Silicon on the aluminum site (10-fold site) in Al2Ni [I4/mmm, no. 139] (on 1 of 20 sublattice sites) was studied in r²SCAN+SOC, where its substitutional energy equals 0.0 eV.

A free-standing 2D crystal of HfSn2F8 [C2/m, no. 12] (number of layers: 2) was studied in WC, where its E_vac − E_VBM equals 6.4 eV.

A (010) film of Fe2P2O7 (about 12 Å thick, with Cr for the outermost Fe) was studied in GGA-PBEsol, where its average nearest-neighbor distance equals 1.617 angstrom, its geometric thickness (center to center of the outermost atoms) equals 10.83 angstrom and its separation between a replacement atom and the closest atom in the rest of the thin film equals 1.955 angstrom.

AlCuIrHf [F-43m, no. 216] was studied in PET-OMAD-S (machine-learned potential) (remark: without LO-TO splitting), where its highest-frequency Γ mode without LO–TO splitting equals 260 cm-1.

Within r²SCAN-L, CuSrGe [P4/nmm, no. 129] is found to have a density of states within about 0.4 eV of the Fermi energy of 0.514 states/eV per atom.

a (001)-oriented Ti4C2O surface [C2/m, no. 12] (film thickness 4.6 Å) was studied in HSE06, where its E_vac − EF equals 4.7 eV.

Within EAM (force field), a (100)-oriented TaTi surface [Cmmm, no. 65] (film thickness 9.3 Å) is found to have a surface energy of 1.7 J/m2.

Within r²SCAN-L, Cu2STe [I-42d] (remark: doubtful: it includes the strain energy of another functional's geometry) is found to have a formation enthalpy of -0.2 eV per atom.

Within vdW-DF3-opt1, a (010)-oriented film of TiInAgS3 (slab thickness of about 8 Å, indexed in the ordered cell, In atoms nearest the surface replaced with Li) is found to have an electron affinity of 4.5 eV.

Within PET-OMAD-S (machine-learned potential), arsenic on the germanium site in Au6MgGe [P4/mmm, no. 123] (on 1 of 4 sublattice sites) is found to have a substitutional energy of 0.2 eV.

Iridium on the platinum site in NiPtSr6 [P-31c, no. 163] (on 1 of 4 sublattice sites) was studied in PET-OMAD-S (machine-learned potential), where its substitutional energy equals 1.5 eV.

Within rev-vdW-DF2, Ru substituting for Ge in GeS2 [P42/nmc] (1 in 8) (remark: doubtful: the moment doesn't fit the electron count, so bands are partly filled on this k-mesh) is found to have a total spin moment per cell of 0.887 Bohr magnetons and a largest local magnetic moment (spin contribution) of 0.338 Bohr magnetons.